At the r2SCAN on HSE06 geometries level, the N$_\text{O}$–H$_\text{i}$ pair in o-hafnium dioxide in Pca2$_1$, No. 29 (charge -1, spin 1/2, on the O site with 3 Hf at a mean 2.10 Å, about C1 symmetry, nucleus: Hf with 7 O at 2.06 to 2.22 Å, 3.54 Å from the atom with the most spin) (remark: this charge is never the stable one; the electron may be partly the host's own) shows a local spin population from Voronoi analysis of 0.025 electrons.
At the HSE level, Ga on Si's site next to P on Si's site in α-quartz SiO2 in P3221 (charge +1, spin 1/2, about C1 symmetry, nucleus: P with 4 O at 1.50 to 1.54 Å, part of the defect, 4.32 Å from the atom with the most spin) (remark: HSE06, which gave the structure, may spread the hole too far) shows a local spin population from Voronoi analysis of 0.000 electrons.
According to HSE, the Ge$_\text{Y}$–V$_\text{O}$ pair in cubic yttrium(III) oxide in Ia$\bar{3}$, No. 206 (charge -2, spin 1/2, on the Y site with 6 O at a mean 2.28 Å, about C1 symmetry, nucleus: Y with 5 O at 2.23 to 2.29 Å, 3.24 Å from the atom with the most spin) has a local spin population from Voronoi analysis of 0.034 electrons, a s-projected spin magnetization within the atom's PAW sphere of 0.002 electrons, an atomic p spin population ρ$_p$ (PAW sphere) of 0.009 electrons, a d-orbital spin population in the atom's PAW sphere of 0.014 electrons and a f-orbital spin population in the atom's PAW sphere of 0.002 electrons.
According to DD-PBE0 on HSE06 geometries, As on Ga's site next to interstitial H in zinc-blende GaAs in F-43m (charge 0, spin 1/2, about C3v symmetry, nucleus: Ga with 4 As at 2.45 to 2.46 Å, 6.05 Å from the atom with the most spin, mean of 6 alike) (remark: this charge is never the stable one) has a local spin population from Voronoi analysis of 0.006 electrons.
According to HSE, F on O's site next to Ga on Sn's site in rutile SnO2 in P42/mnm (charge +1, spin 1/2, about Cs symmetry, nucleus: Sn with 6 O at 2.02 to 2.21 Å, 2.21 Å from the atom with the most spin) has a local spin population from Voronoi analysis of -0.006 electrons, a s-projected spin magnetization within the atom's PAW sphere of -0.003 electrons, an atomic p spin population ρ$_p$ (PAW sphere) of -0.006 electrons, a d-orbital spin population in the atom's PAW sphere of -0.003 electrons and a f-orbital spin population in the atom's PAW sphere of 0.001 electrons.
According to r2SCAN on HSE06 geometries, Mn$_\text{Ti}$ in rutile titania (charge 0, spin 3/2, about D2h symmetry, nucleus: Ti with 6 O at 1.93 to 1.99 Å, 2.93 Å from the atom with the most spin, mean of 2 alike) has a local spin population from Voronoi analysis of 0.006 electrons.
At the PBEsol on HSE06 geometries level, Mo$_\text{Ge}$ in germanium-I (at the measured lattice, charge 0, spin 1, about Td symmetry, nucleus: Mo with 4 Ge at 2.48 to 2.49 Å, part of the defect and with the most spin) shows a local spin population from Voronoi analysis of 1.681 electrons.
According to DD-PBE0 on HSE06 geometries, Pt$_\text{Zr}$ in monoclinic zirconium oxide (charge -1, spin 1/2, about C1 symmetry, nucleus: Zr with 7 O at 1.99 to 2.32 Å, 3.97 Å from the atom with the most spin) (remark: this charge is never the stable one) has a local spin population from Voronoi analysis of 0.015 electrons.
At the PBEsol on HSE06 geometries level, the Al$_\text{Zr}$–Sc$_\text{Hf}$ pair in HZO (HfZrO$_4$) in Pc, No. 7 (polar orthorhombic phase, Hf and Zr in alternate (001) planes, charge -1, spin 1/2, about C1 symmetry, nucleus: Sc with 7 O at 2.04 to 2.41 Å, part of the defect, 2.41 Å from the atom with the most spin) (remark: this charge is never the stable one) shows a local spin population from Voronoi analysis of -0.005 electrons.
At the r2SCAN on HSE06 geometries level, N on P's site next to a vacancy of P in zinc-blende GaP in F-43m (charge 0, spin 1/2, about C1 symmetry, nucleus: Ga with 1 N at 2.03 Å and 3 P at 2.38 to 2.40 Å, 3.39 Å from the atom with the most spin) (remark: this charge is never the stable one) shows a local spin population from Voronoi analysis of 0.015 electrons.
At the DD-PBE0 on HSE06 geometries level, the C$_\text{Si}$–Ge$_\text{Si}$ pair in beta-silicon nitride in P6$_3$/m, No. 176 (charge -1, spin 1/2, about C1 symmetry, nucleus: Si with 4 N at 1.72 to 1.74 Å, 2.49 Å from the atom with the most spin) shows a local spin population from Voronoi analysis of 0.034 electrons.
At the r2SCAN on HSE06 geometries level, Cd$_\text{Si}$ in zinc-blende SiGe (an ordered alloy, charge 0, spin 1, about C3v symmetry, nucleus: Ge with 4 Si at 2.40 to 2.41 Å, 3.81 Å from the atom with the most spin, mean of 6 alike) (remark: the ground state is unsure; probably depends on the cell's size) shows a local spin population from Voronoi analysis of 0.031 electrons.
According to r2SCAN on HSE06 geometries, the In$_\text{Si}$–Cr$_\text{i}$ pair in diamond cubic silicon (charge +1, spin 2, about Cs symmetry, nucleus: Si with 4 Si at 2.33 to 2.36 Å, 4.89 Å from the atom with the most spin) has a local spin population from Voronoi analysis of 0.021 electrons.
According to PBEsol on HSE06 geometries, the Ge$_\text{Si}$–O$_\text{C}$ pair in 4H-silicon carbide (4H polytype, charge +1, spin 1/2, on the hexagonal site of C and the quasi-cubic site of Si, about Cs symmetry, nucleus: Si with 4 C at 1.86 to 1.89 Å, 2.96 Å from the atom with the most spin) has a local spin population from Voronoi analysis of 0.025 electrons.
At the PBEsol on HSE06 geometries level, the Ge$_\text{Al}$–Si$_\text{Al}$ pair in wurtzite aluminum nitride in P6$_3$mc, No. 186 (charge -1, spin 1/2, about Cs symmetry, nucleus: Si with 4 N at 1.68 to 1.81 Å, part of the defect, 3.47 Å from the atom with the most spin) (remark: this charge is never the stable one) shows a local spin population from Voronoi analysis of 0.012 electrons.
According to DD-PBE0 on HSE06 geometries, the Hf$_\text{La}$–V$_\text{La}$ pair in hexagonal lanthanum(III) oxide in P$\bar{3}$m1, No. 164 (charge +1, spin 1/2, about C1 symmetry, nucleus: La with 7 O at 2.28 to 2.80 Å, 4.0 Å from the atom with the most spin) (remark: a lower, rearranged state exists) has a local spin population from Voronoi analysis of -0.001 electrons.
At the r2SCAN on HSE06 geometries level, the Se$_\text{P}$–V$_\text{In}$ pair in cubic indium(III) phosphide in F$\bar{4}$3m, No. 216 (charge -1, spin 1/2, about Cs symmetry, nucleus: In with 4 P at 2.55 to 2.57 Å, 2.55 Å from the atom with the most spin) shows a local spin population from Voronoi analysis of 0.000 electrons.
At the DD-PBE0 on HSE06 geometries level, the Al$_\text{Si}$–P$_\text{Si}$ pair in hafnium orthosilicate (HfSiO$_4$) in I4$_1$/amd, No. 141 (charge +1, spin 1/2, about Cs symmetry, nucleus: Hf with 8 O at 2.06 to 2.29 Å, 2.2 Å from the atom with the most spin) shows a local spin population from Voronoi analysis of -0.009 electrons.
At the DD-PBE0 on HSE06 geometries level, Li on Zn's site next to Mg on Zn's site in InGaZnO4 in P2/m (Ga and Zn ordered in rows, charge 0, spin 1/2, about C1 symmetry, nucleus: Ga with 5 O at 1.87 to 2.11 Å, 1.91 Å from the atom with the most spin) shows a local spin population from Voronoi analysis of -0.011 electrons.
At the r2SCAN on HSE06 geometries level, Cd on C's site in C in Fd-3m (charge -1, spin 1/2, about C3v symmetry, nucleus: C with 4 C at 1.52 to 1.55 Å, 2.29 Å from the atom with the most spin, mean of 3 alike) shows a local spin population from Voronoi analysis of 0.035 electrons.
According to r2SCAN on HSE06 geometries, the Mn$_\text{Ga}$–P$_\text{N}$ pair in α-gallium(III) nitride (charge +1, spin 3/2, about Cs symmetry, nucleus: Mn with 3 N at 1.88 to 1.89 Å and 1 P at 2.21 Å, part of the defect and with the most spin) has a local spin population from Voronoi analysis of 2.909 electrons.
At the HSE level, Ca on Al's site next to a vacancy of O in alpha-Al2O3 in R-3c (charge 0, spin 1/2, about C1 symmetry, nucleus: Al with 5 O at 1.83 to 1.96 Å, with the most spin) shows a local spin population from Voronoi analysis of 0.268 electrons, a s-projected spin magnetization within the atom's PAW sphere of 0.027 electrons, an atomic p spin population ρ$_p$ (PAW sphere) of 0.042 electrons and a d-orbital spin population in the atom's PAW sphere of 0.015 electrons.
At the r2SCAN on HSE06 geometries level, the C$_\text{N}$–C$_\text{N}$ pair in disilicon dinitride oxide (Si$_2$N$_2$O) in Cmc2$_1$, No. 36 (charge -1, spin 1/2, about C1 symmetry, nucleus: Si with 1 O at 1.64 Å, 1 N at 1.75 Å and 2 C at 1.75 to 1.80 Å, 1.8 Å from the atom with the most spin) shows a local spin population from Voronoi analysis of -0.007 electrons.